As measured, LuN (Fm-3m) has a formation enthalpy of -72.2 kcal/mol (NaCl type). r²SCAN predicts that LuN (Fm-3m) has a heat of formation of -2.1 eV per atom.
r²SCAN gives TlVO$_{2}$(TeO$_{3}$) (Pna2$_{1}$) a net magnetic moment μ of 0.0 μB/atom.
HSE06, of the electrons alone, at long wavelengths gives NaNbO$_{2}$ (P6$_{3}$/mmc) a double refraction of 1.339 and a refractive index of 2.755.
r²SCAN+rVV10 gives BiCl2F (Pnma) (remark: without LO-TO splitting) a highest-frequency Γ mode without LO–TO splitting of 415 1/cm.
r²SCAN+U gives YNiO$_{3}$ (P2$_{1}$/c) a net magnetic moment μ of 0.2 μB/atom.
HSE predicts that Li$_{10}$Hf$_{2}$MoN$_{8}$ (P2$_{1}$/m) has a mean atomic volume of 10 Å³ per atom.
r²SCAN gives B$_{4}$P$_{4}$N$_{4}$Se$_{3}$ (P3) a crystal density of 1.87 g/cm^3, an energy above the convex hull of competing phases of 28 meV per atom and a cohesive energy (E$_{coh}$) of 5.08 eV per atom.
r²SCAN predicts that AgScS$_{2}$ (R$\bar{3}$m) has an optical permittivity ε$_{opt}$ of 8.04.
r²SCAN+rVV10 predicts that PbBi$_{2}$Se$_{4}$ (R3m) has a heat of formation of -0.5 eV per atom.
In the lab, Zn2P2S6 (C2/m) shows a density of 3.24 g/cm³ (monoclinic, calculated from lattice parameters, X-ray). r²SCAN+rVV10 gives Zn$_{2}$P$_{2}$S$_{6}$ (C2/m) a crystal density of 3.24 g/cm^3 and an energy above the convex hull of competing phases of -2 meV per atom.
HSE06+TS (on r²SCAN+D4's structures) predicts that Nb$_{2}$O$_{4}$(TeO$_{3}$) (C2) (scheme: MBD-FI, parts: layers) has an E$_{exf}$ (HSE06+TS) of 56.8 meV/Å^2.
r²SCAN predicts that α-Li$_{3}$BN$_{2}$ has an electron effective mass for density of states calculations of 1.74 m0, an effective electron mass m$_{n}$* in the direction of lowest mass of 0.59 m0, a heaviest principal electron mass of 0.86 m0, an energy of the next band above the CBM at the same k-point, relative to the CBM of 0.34 eV, a hole density-of-states effective mass of 5.35 m0 and a hole effective mass in the lightest direction of 0.99 m0.
r²SCAN+rVV10 predicts that (H$_{3}$O)H$_{2}$OF (C2/m) has a net magnetic moment μ of 0.0 μB/atom.
HSE06, on the structure from r²SCAN, of the electrons alone, at long wavelengths gives Hg$_{2}$Nb$_{2}$O$_{6}$Se (I$\bar{4}$2d) a birefringence Δn calculated with HSE06 of 0.029 and a n (HSE06) of 2.443.
r²SCAN predicts that Ti$_{2}$CH$_{2}$ (P$\bar{3}$m1) has a mean atomic volume of 8 Å³ per atom.
r²SCAN gives Ag$_{3}$B$_{6}$O$_{10}$I (R3m) (gap: HSE06, wavelength: 532, thickness: 500) a calculated Kane energy at the minimum direct band gap of 1.14 eV.